First-principles data

r2SCAN+rVV10 run on TiRuAl (space group Amm2), uniaxially strained by -1.5% along [001] finished: mean density of states in a window of roughly ±0.4 eV centred on E_F = 0.950 states/eV per atom
PBEsol run on FeIr₂Zn (space group R3̄m), ↑↑↓↓ spin order (remark: doubtful) finished: mean density of states in a window of roughly ±0.4 eV centred on E_F = 0.843 states/eV per atom, energy relative to the FM-initialized state = 31.23 meV per Fe atom